Computed values

crystal & method & remark & thermochemical onset at 0 K [eV] \\
\hline
the gas-phase ion-pair formation e⁻ + NiCl(NH2) → NiCl⁺ + NH2⁻ + e⁻ & r2SCAN-D4//ωB97X-D3(BJ) & not checked against measurements & 11.72 \\
the gas-phase dissociative ionization e⁻ + CoH2 → CoH + H⁺ + 2 e⁻ & CCSD(T)//ωB97X-D3(BJ) & not checked against measurements; spin-contaminated & 16.13 \\
gas-phase dissociative electron attachment e⁻ + HfF4(OMe2) → HfF3(OMe2)⁻ + F & B2GP-PLYP-D3(BJ)//ωB97X-D3(BJ) & not checked against measurements & 6.43 \\
gas-phase DEA reaction CoH$_{2}$ + e⁻ → CoH + H⁻ & CCSD(T)//ωB97X-D3(BJ) & not checked against measurements; spin-contaminated & 1.81 \\
formation of the I⁺/SnF$_{3}$⁻ ion pair in electron collisions with free SnF$_{3}$I molecules & CCSD(T)//ωB97X-D3(BJ) & not checked against measurements & 8.60 \\
the gas-phase ion-pair formation e⁻ + NbEtF4 → NbEtF3⁺ + F⁻ + e⁻ & r2SCAN-D4//ωB97X-D3(BJ) & not checked against measurements & 9.39 \\
the gas-phase ion-pair formation e⁻ + SnH(CF3) → SnH⁺ + CF3⁻ + e⁻ & CCSD(T)//ωB97X-D3(BJ) & not checked against measurements & 7.92 \\
dissociative electron attachment to gas-phase ZrCl(OH)$_{3}$ producing ZrCl(OH)$_{2}$⁻ and OH & B2GP-PLYP-D3(BJ)//ωB97X-D3(BJ) & not checked against measurements & 4.78 \\
dissociative electron ionisation of an isolated IrBr(CO)$_{2}$ molecule into IrBr(CO)⁺, neutral CO and 2 outgoing electrons & r2SCAN-D4//ωB97X-D3(BJ) & not checked against measurements & 11.84 \\
the gas-phase dissociative ionization e⁻ + ReI3 → ReI2⁺ + I + 2 e⁻ & CCSD(T)//ωB97X-D3(BJ) & not checked against measurements & 10.43 \\
gas-phase DEA reaction SiI$_{3}$ + e⁻ → SiI$_{2}$ + I⁻ & B2GP-PLYP-D3(BJ)//ωB97X-D3(BJ) & not checked against measurements & -1.29 \\
dipolar dissociation (DD) channel e⁻ + FeCl$_{2}$ → Cl⁻ + [FeCl]⁺ + e⁻ (gas phase) & r2SCAN-D4//ωB97X-D3(BJ) & not checked against measurements & 9.14 \\